DFT results

Formula, System, Functional, Magnetic moment [μB per atom]
(100)-oriented alpha-Sr2VO4 surface, d_slab = 5.7 Å, PBEsol, 0.09